Simulation summary

RhPtSrO$_{6}$ (space group P312)
functional: r²SCAN shifted to the HSE06 gap
refractive index for 589 nm light polarised normal to the c axis: 1.91
refractive index n$_{c}$ at 589 nm: 2.38

Np$_{2}$AcNa$_{3}$Te$_{6}$ (space group C2/m)
functional: r²SCAN+rVV10 shifted to the HSE06 gap
refractive index n for 589 nm light polarised normal to (001): 2.70
refractive index n along [100] at λ = 589 nm: 3.11
refractive index n along [010] at λ = 589 nm: 3.46

YSmNa$_{2}$Te$_{4}$ (space group P2/m)
functional: r²SCAN+rVV10 shifted to the HSE06 gap
refractive index n for 589 nm light polarised normal to (001): 2.77
refractive index n along [100] at λ = 589 nm: 3.09
refractive index n along [010] at λ = 589 nm: 3.09

Fe4As5O13 (space group P-1)
functional: r²SCAN+U shifted to the HSE06 gap
index of refraction at 26° to the a-axis for a wavelength of 589 nm: 2.20
refractive index at 589 nm at 36° to the c axis: 2.24
n(589 nm) at 50° from the b axis: 2.27

CrMnF$_{5}$ (space group C2/c)
functional: r²SCAN+U shifted to the HSE06 gap
refractive index n$_{c}$ at 589 nm: 1.53
refractive index n along [010] at λ = 589 nm: 1.57
refractive index at 589 nm normal to the bc plane: 1.65

BiReO$_{6}$H$_{2}$ (space group P1)
functional: r²SCAN shifted to the HSE06 gap + SOC
n(589 nm) nearly ⊥ bc: 2.24
n(589 nm) at 28° from the b axis: 2.42
refractive index at 589 nm at 55° to the c axis: 2.54

NbAgCs$_{2}$O$_{4}$ (space group I$\bar{4}$)
functional: r²SCAN shifted to the HSE06 gap
refractive index for 589 nm light polarised normal to the c axis: 1.87
refractive index n$_{c}$ at 589 nm: 1.86

AmCrSrO$_{4}$ (space group I4mm)
functional: r²SCAN+U shifted to the HSE06 gap
refractive index for 589 nm light polarised normal to the c axis: 2.16
refractive index n$_{c}$ at 589 nm: 2.24

ZrCu$_{3}$Cs$_{2}$F$_{12}$ (space group R$\bar{3}$m)
functional: r²SCAN shifted to the HSE06 gap
refractive index for 589 nm light polarised normal to the c axis: 1.51
refractive index n$_{c}$ at 589 nm: 1.44

AuRbPSeS$_{2}$ (space group C2/m)
functional: r²SCAN+rVV10 shifted to the HSE06 gap
refractive index at 589 nm at 32° to the c axis: 2.49
refractive index n along [010] at λ = 589 nm: 2.49
index of refraction at 56° to the a-axis for a wavelength of 589 nm: 2.57

ScCoKCl$_{6}$ (space group C2)
functional: r²SCAN+U+rVV10 shifted to the HSE06 gap
refractive index n$_{c}$ at 589 nm: 1.75
index of refraction at 5° to the a-axis for a wavelength of 589 nm: 1.78
principal refractive index at 589 nm approximately along b*: 1.78

NbAmMgCaO$_{6}$ (space group Pc)
functional: r²SCAN shifted to the HSE06 gap
refractive index n along [010] at λ = 589 nm: 2.08
refractive index at 589 nm at 12° to the c axis: 2.09
index of refraction at 23° to the a-axis for a wavelength of 589 nm: 2.10

RhSc$_{2}$K$_{3}$O$_{6}$ (space group C2/m)
functional: r²SCAN shifted to the HSE06 gap
refractive index n for 589 nm light polarised normal to (001): 1.92
refractive index n along [100] at λ = 589 nm: 2.07
refractive index n along [010] at λ = 589 nm: 2.07

CrCuSrTe$_{3}$ (space group P2$_{1}$/m)
functional: r²SCAN+rVV10 shifted to the HSE06 gap
refractive index at 589 nm at 16° to the c axis: 3.31
refractive index n along [010] at λ = 589 nm: 3.69
index of refraction at 30° to the a-axis for a wavelength of 589 nm: 3.89

ordered Cs$_{0.5}$Na$_{0.5}$PbCl$_{3}$ (space group R3)
functional: r²SCAN+rVV10 shifted to the HSE06 gap
refractive index for 589 nm light polarised normal to the c axis: 1.95
refractive index n$_{c}$ at 589 nm: 1.96

Ba2In5As5 (space group Pnma)
functional: r²SCAN+rVV10 shifted to the HSE06 gap
refractive index n along [100] at λ = 589 nm: 4.34
refractive index n along [010] at λ = 589 nm: 4.13
refractive index n$_{c}$ at 589 nm: 4.41

Sn$_{2}$BaCl$_{6}$ (space group C2/m)
functional: r²SCAN+rVV10 shifted to the HSE06 gap
index of refraction at 15° to the a-axis for a wavelength of 589 nm: 1.98
refractive index at 589 nm at 39° to the c axis: 2.04
refractive index n along [010] at λ = 589 nm: 2.19

Mg2GeBr6 (space group P-31m)
functional: r²SCAN+rVV10 shifted to the HSE06 gap
refractive index for 589 nm light polarised normal to the c axis: 2.15
refractive index n$_{c}$ at 589 nm: 2.08

tetragonal spinel Mn$_{2}$ZnO$_{4}$
functional: r²SCAN+U shifted to the HSE06 gap
refractive index for 589 nm light polarised normal to the c axis: 2.29
refractive index n$_{c}$ at 589 nm: 2.02
measured: refractive index = 2.35 (hetaerolite, at 589 nm, in the basal plane), refractive index = 2.1 (hetaerolite, at 589 nm, along c)

C10H8Br2CdCl2N2 (space group P21/c)
functional: r²SCAN+rVV10 shifted to the HSE06 gap
index of refraction at 26° to the a-axis for a wavelength of 589 nm: 1.65
refractive index n along [010] at λ = 589 nm: 1.96
refractive index at 589 nm at 26° to the c axis: 2.02

C$_{3}$H$_{7}$N$_{4}$Cl (space group C2/c)
functional: r²SCAN+rVV10 shifted to the HSE06 gap
refractive index at 589 nm at 39° to the c axis: 1.59
refractive index n along [010] at λ = 589 nm: 1.79
index of refraction at 47° to the a-axis for a wavelength of 589 nm: 1.82

CoU$_{2}$F$_{10}$·8H$_{2}$O (space group P2$_{1}$/c)
functional: r²SCAN+U+rVV10 shifted to the HSE06 gap
refractive index n along [010] at λ = 589 nm: 1.53
refractive index at 589 nm at 42° to the c axis: 1.54
index of refraction at 47° to the a-axis for a wavelength of 589 nm: 1.55

TaSr$_{2}$Li$_{3}$N$_{4}$ (space group Pnnm)
functional: r²SCAN shifted to the HSE06 gap
refractive index n along [100] at λ = 589 nm: 2.35
refractive index n along [010] at λ = 589 nm: 2.30
refractive index n$_{c}$ at 589 nm: 2.39

Gd(SO4)(OH) (space group P21/c)
functional: r²SCAN shifted to the HSE06 gap
refractive index at 589 nm at 28° to the c axis: 1.69
index of refraction at 50° to the a-axis for a wavelength of 589 nm: 1.70
refractive index n along [010] at λ = 589 nm: 1.71